We ran HSE06 hybrid DFT on the (010) surface of MnPt6Zn5 [No. 65] (t_film = 12.0 Å) (remark: not the ground state) and found that its WF is 4.60 eV.

We ran r²SCAN+rVV10 on the (101) surface of Ruddlesden-Popper Sr3Fe2O6 (t_film = 11.2 Å) (remark: not the ground state) and found that its DOS near EF (about ±0.2 eV) is 0.146 states/eV per atom, its spin polarization P close to the Fermi level is -43.81 % and its largest local magnetic moment (spin contribution) is 3.773 Bohr magnetons.

When Cu5Si10Ge2P13 [No. 8] (two dopants in close proximity) is calculated with r²SCAN-L, the calculated maximum bandgap in the neighbourhood of the Fermi energy is 0.493 eV and the calculated electronic gap between occupied and empty levels is 0.493 eV.

We ran DFT (PBEsol) on the point defect V_Li[0] (site 1 of 2) in lithium peroxide (LiO) [No. 187] (O-rich environment, 48 atoms per supercell) and found that its energy of formation is 0.38 eV.

When the (0001) surface of Sr2PtSn6 [No. 164] (t_film = 12.0 Å) is calculated with HSE06 hybrid DFT (remark: doubtful: it includes the strain energy of another functional's geometry), the surface energy is 0.69 J/m^2.

When Se substituting for S (site 4 of 6) in a sheet of Sb3AsS6 (1 in 18) is calculated with DFT (PBEsol), the a is 3.749 angstrom, the lattice parameter b is 9.937 angstrom, the separation of the outermost nuclei along the surface normal is 5.337 angstrom, the ⟨dNN⟩ at the dopant site is 2.586 angstrom and the ΔA_atom/A_atom is 0.084 %.

When the (110) surface of Sc5RuPd4 [No. 123] (t_film = 4.6 Å) is calculated with r2SCAN meta-GGA, the WF is 3.56 eV.

We ran DFT (PBEsol) on the (110) surface of Sr4Mg3 [No. 139] (t_film = 8.6 Å) and found that its WF is 2.77 eV.

We ran r2SCAN meta-GGA on ordered LaIn0.5Ga0.5O3 [No. 14] and found that its energy relative to the composition-weighted average of LaInO3 and LaGaO3 in their Pnma forms is 16.30 meV/atom.

When TlCdCrCl6 [No. 149] is calculated with DFT-LDA, the largest local magnetic moment (spin contribution) is 3.110 Bohr magnetons.

When the point defect Mo_Fe in delta-FeAl3Si2 [No. 60] (1 in every 4 substituted) is calculated with HLE17, the DOS near EF (about ±0.4 eV) is 0.317 states/eV per atom.

We ran SOGGA11 on the point defect Hf_Yb (9-fold site) in Yb5Ag3 [No. 69] (1 in every 20 substituted) (remark: doubtful: it includes the strain energy of another functional's geometry) and found that its substitution energy E_sub is 1.64 eV.